Computed values

formula  system  functional  remark  lower limit of log10 of the uptake rate on Mo(110) over that on chlorinated HfO2 (250 °C)  lower limit of log10 of the uptake rate on Mo(110) over that on chlorinated HfO2 (400 °C)  lower limit of log10 of the uptake rate on Mo(110) over that on chlorinated HfO2 (550 °C)  upper limit of log10 of the uptake rate on Mo(110) over that on chlorinated HfO2 (250 °C)  upper limit of log10 of the uptake rate on Mo(110) over that on chlorinated HfO2 (400 °C)  upper limit of log10 of the uptake rate on Mo(110) over that on chlorinated HfO2 (550 °C)
bare Mo(110) versus chlorinated monoclinic HfO2(-111), with 2.3 terminal Cl and 6.9 bridging Cl per nm²  initial uptake of MoOCl4 with no inhibitor, precursor partial pressure 10 Pa  transition-state theory on optB88-vdW//r2SCAN+rVV10 (no better than guessing on published processes)  r2SCAN+rVV10 missed its lab check on sticking probabilities; first steps on ideal surfaces, not a film's selectivity; the limits are for a further step that takes 1 s or no time; this approach missed its lab check on selectivity; uptake on Mo(110) may be too high  8.2  7.6  7.1  16.4  16.6  16.7